{"compound": "NbTe", "space_group": "P-6m2", "method": "DFT-r2SCAN", "formation enthalpy [eV/atom]": -0.2}
{"compound": "Mg2CdZn3Se6", "space_group": "P3m1, No. 156", "method": "DFT-r2SCAN", "formation enthalpy [eV/atom]": -1.0}